First-principles data

With r²SCAN-L, we obtain for VB [P21/m] a calculated E_gap of 0.00 eV. In experiments on VB (Cmcm), the band gap is 0 eV (metallic, no gap).
With GAM, we obtain for the (11-20) surface of In2TeSe [R-3m] (4.2 Å film) a calculated E_gap of 0.00 eV.
Calculations on the RaRhF6(11-20) surface [R-3m, rhombohedral] (3.8 Å film) with HSE06 hybrid DFT yield a calculated E_gap of 2.48 eV.
With HSE06 hybrid DFT, we obtain for Mg2Pb3S3Se2 [R3m] a calculated E_gap of 1.05 eV.